crystal; symmetry; case; functional; energy relative to the unstrained cell [meV/atom]; mean in-plane stress, positive in tension [GPa]
AlN5Sc3Y; Cm; +1% (010) biaxial strain, out-of-plane dimension fixed; PET-OMat-S+D3(BJ) (machine-learned potential); 2.966; 4.028